DSH gives C$_5$H$_3$ClN$_2$O$_2$ (space group P1) a theoretical E$_g$^dir of 5.514 eV.
PBEsol+D3(BJ) predicts that In3AlAs4 (space group Pmm2) has a theoretical E$_g$^dir of 0.283 eV.